Na2SiP2 in Ibam
functional: MACE-MPA-0 (machine-learned potential)
bulk modulus B: 34 GPa

In3GaSeS3 in Pm
functional: GGA-PBEsol
remark: doubtful: it relaxed to a cell whose proportions differ from the given one's by over 8%
bulk modulus B: 34 GPa

CdSbP in C2
functional: GGA-PBEsol
bulk modulus B: 40 GPa

PdZrBa2O6 in Fm-3m
functional: HSE
bulk modulus B: 170 GPa

SnZn2SiN4 in Pm
functional: GGA-PBEsol
bulk modulus B: 140 GPa

CdNi2Sr in R-3m
functional: HSE
bulk modulus B: 56 GPa

Sc3SeS2 in Cmcm
functional: GGA-PBEsol
bulk modulus B: 102 GPa

ZnPd5Ti in P4/mmm
functional: HSE
bulk modulus B: 147 GPa

Ni2W in Immm
functional: r²SCAN
bulk modulus B: 274 GPa

Ca2Al2S2Se3 in P-3m1
functional: rVV10
bulk modulus B: 38 GPa

Au2AgIn in I4/mmm
functional: PET-OMat-S (machine-learned potential)
bulk modulus B: 94 GPa

Ga6N5As in P31m
functional: GFN1-xTB (tight binding)
bulk modulus B: 85 GPa

RbBaCO3F in P-6m2
functional: SevenNet-0+D3(BJ) (machine-learned potential)
remark: doubtful: the cell is unstable against strain in DFT
bulk modulus B: 37 GPa

ThAg2Rb2S4 in C2/m
functional: GGA-PBEsol
bulk modulus B: 38 GPa

Sr4SbBiO in I4mm
functional: GGA-PBEsol
bulk modulus B: 40 GPa

In2Al3GaP6 in P1
functional: GGA-PBEsol
bulk modulus B: 80 GPa